Calculated properties

## trechmannite AgAsS$_2$, holes
r²SCAN+SOC results
thermopower at 300 K for a doping level of 1e+18 cm⁻³: 725 uV/K
thermopower at 300 K for a doping level of 1e+19 cm⁻³: 527 uV/K
thermopower at 300 K for a doping level of 1e+20 cm⁻³: 329 uV/K
thermopower at 300 K for a doping level of 1e+21 cm⁻³: 130 uV/K

## orthorhombic SiP (space group Cmc21)
r²SCAN and r²SCAN+rVV10 results
remark: signs depend on the cell's orientation
linear electrooptic coefficient r42 (ionic term): -0.01 pm/V
linear electrooptic coefficient r23 (ionic term): 0.03 pm/V
linear electrooptic coefficient r51 (ionic term): -0.02 pm/V
linear electrooptic coefficient r13 (ionic term): 0.00 pm/V
linear electrooptic coefficient r33 (ionic term): -0.02 pm/V